DFT results

We ran r²SCAN on Tl2CuAsCl6 (Fm-3m) and found that its distance between the nearest copper and chlorine atoms is 2.46 angstrom, its distance between the nearest arsenic and chlorine atoms is 2.51 angstrom and its distance between the nearest thallium and chlorine atoms is 3.52 angstrom.

We ran r²SCAN on TaW2 (Cmcm) and found that its real part of the relative permittivity at 633 nm is -2.2 and its imaginary relative permittivity (2nk) at 633 nm is 24.

We ran r²SCAN on Ba3Rh2H12 (P-3m1) and found that its electric field gradient V_zz at Rh is -0.57 ×10²¹ V/m² and its electric field gradient asymmetry η at the rhodium nucleus is 0.00.

When Ga₃AgMg₂ (Pmm2, no. 25) is calculated with r²SCAN, the average QTAIM charge of Mg is 1.58 e, the average QTAIM charge of Ag is -1.04 e and the average QTAIM charge of Ga is -0.71 e.

We ran r²SCAN on AgMg₃Sr₂ (R-3m, no. 166) and found that its N_4d(E_F) of Sr in states/(eV·Sr atom) is 1.04 and its N_4d(E_F) of Ag in states/(eV·Ag atom) is 0.028.

When In₇Pd₂Sc (I4/mmm, no. 139) is calculated with r²SCAN, the electric field gradient V_zz at Sc is -0.63 ×10²¹ V/m², the electric field gradient asymmetry η at the scandium nucleus is 0.00, the Sc quadrupolar coupling constant C_Q (absolute value) is 3.35 MHz, the highest nuclear quadrupole resonance frequency of scandium is 0.718 MHz, the electric field gradient V_zz at Pd is -1.23 ×10²¹ V/m² and the electric field gradient asymmetry η at the palladium nucleus is 0.00.

When InBa₂O₄ (I4/mmm, no. 139) is calculated with r²SCAN, the distance between the nearest indium and oxygen atoms is 2.11 angstrom and the distance between the nearest barium and oxygen atoms is 2.58 angstrom.

When Ir₅Ru₃ (I-4m2, no. 119) is calculated with r²SCAN, the real part of the relative permittivity at 633 nm is -25 and the imaginary relative permittivity (2nk) at 633 nm is 43.

We ran r²SCAN on Ga₃Rh₇ (C2/m, no. 12) and found that its ε_2^inter(3 eV) is 14 and its ε_2^inter(5 eV) is 6.3.

We ran r²SCAN on Na3LaTi2Nb2O12 (C2) and found that its Bader volume averaged over Na sites is 8.4 Å^3, its Bader volume averaged over La sites is 17.0 Å^3, its Bader volume averaged over Ti sites is 6.9 Å^3, its Bader volume averaged over Nb sites is 8.9 Å^3 and its Bader volume averaged over O sites is 13.6 Å^3.

We ran r²SCAN on NaCl-type TbN and found that its B/G ratio is 1.33, its compressional wave velocity is 5.98 km s⁻¹, its transverse speed of sound is 3.67 km s⁻¹, its Debye sound velocity v_D is 4.05 km s⁻¹, its θ_D is 489 K and its κ_L,min is 1.2 W m-1 K-1.

When ZnAuNiLa₂ (P2₁/m, no. 11) is calculated with r²SCAN, the density of states at the Fermi energy including spin-orbit interaction is 0.84 per eV per atom.

When MnZr₅ (Cmmm, no. 65) is calculated with r²SCAN, the real part of the relative permittivity at 633 nm is 2.2 and the imaginary relative permittivity (2nk) at 633 nm is 27.

We ran r²SCAN on Ga₉Rb₂Cs (I-4m2, no. 119) and found that its calculated smallest direct band-gap energy E_g,dir is 0.56 eV.

When Rb₆HCl₅ (C2/m, no. 12) is calculated with r2SCAN+rVV10 shifted to the HSE06 gap, the n_∞ is 1.56, the high-frequency relative permittivity is 2.42, the refractive index at 589 nm is 1.58, the birefringence Δn at long wavelengths is 0.000, the birefringence (λ = 589 nm) is 0.000 and the Abbe number V_d is 38.

We ran HSE on ZnHgTe₂ (P-4m2, no. 115) and found that its calculated energy gap is 0.97 eV.

We ran r2SCAN+rVV10 on SeS (P212121) and found that its B/G ratio is 1.58, its compressional wave velocity is 2.59 km s⁻¹, its transverse speed of sound is 1.52 km s⁻¹, its Debye sound velocity v_D is 1.68 km s⁻¹, its θ_D is 169 K and its κ_L,min is 0.35 W m-1 K-1.

We ran r2SCAN+rVV10 on C₁₇H₁₆OS (P-1, no. 2) and found that its energy spacing of the two uppermost valence bands is 0.03 eV.

When VZn (P4/mmm) is calculated with r²SCAN, the average volume per atom is 13.8 A^3/atom.

When ScPtRa₂O₆ (Fm-3m, no. 225) is calculated with r²SCAN, the N_6d(E_F) of Ra in states/(eV·Ra atom) is 0.077, the N_5d(E_F) of Pt in states/(eV·Pt atom) is 1.56, the N_3d(E_F) of Sc in states/(eV·Sc atom) is 0.052 and the N_2p(E_F) of O in states/(eV·O atom) is 0.51.

We ran HSE on MnCeH₅ (Cmcm, no. 63) and found that its calculated smallest direct band-gap energy E_g,dir is 1.59 eV.

We ran r²SCAN on La2IrCu (Amm2) and found that its average volume per atom is 24.4 A^3/atom.

We ran r²SCAN on Pd2HfSn (Pmmn) and found that its resistivity–mean free path product along the worst axis is 33.9 ×10⁻¹⁶ Ω m².

We ran r2SCAN+rVV10 on AlNd₃S₆ (Cmc2₁, no. 36) and found that its conduction-band density-of-states effective mass is 1.2 m0, its effective DOS N_c (T = 300 K) is 3.4e+19 per cm³, its energy of the next conduction band above the lowest one is 0.68 eV, its hole eff. mass is 1.5 m0, its hole density-of-states effective mass is 2.4 m0 and its VB effective density of states at 300 K is 9.1e+19 per cm³.

We ran r²SCAN on Zn₂Ag₁₅Y₂ (R-3m, no. 166) and found that its reflectance (λ = 450 nm) is 58 %, its reflectance (λ = 550 nm) is 75 %, its reflectance (λ = 633 nm) is 81 % and its reflectance (λ = 650 nm) is 81 %.

We ran r2SCAN+rVV10 on Sr₅GeBi₂ (Pnma, no. 62) and found that its energy spacing of the two uppermost valence bands is 0.00 eV.

We ran r²SCAN on CrAu8 (I4/mmm) and found that its reflectance (λ = 450 nm) is 48 %, its reflectance (λ = 550 nm) is 59 %, its reflectance (λ = 633 nm) is 72 % and its reflectance (λ = 650 nm) is 74 %.

We ran r²SCAN on GaAc₂Si (P2₁/m, no. 11) and found that its ΔE_f is -0.67 eV/atom.

We ran r2SCAN+U shifted to the HSE06 gap on Tl2CuCo3F12 (P1) and found that its refractive index at 589 nm at 58° to the c axis is 0.95, its RI at 589 nm (vibration direction 55° from b) is 1.48 and its principal refractive index at 589 nm (41° from a) is 1.78.

We ran r2SCAN+U on Ce₃CCl₅ (C2/c, no. 15) and found that its J_s is 0.14 T.

When C₂₆H₂₀N₂O₄S₄ (P-1, no. 2) is calculated with r2SCAN+rVV10, the effective mass of holes at 6° to the a-axis is 4.0 m0 and the hole mass 9° off the (010) normal is 7.3 m0.

When Pu₃CuS₆ (Cmc2₁, no. 36) is calculated with r²SCAN, the magnetic moment on the copper atom is -0.15 μB.